Simulation summary

We ran PET-OMat-S (machine-learned potential) on the (101) surface plane of NiCu4Al5 in #123 (t_film = 11.6 Å) and found that its surface formation energy is 1.40 J/m^2.
When the (11-20) surface of Sc4NiCu2Ga in R-3m (11.4 Å film) is calculated with GGA-PBEsol, the surface formation energy is 1.44 J/m^2.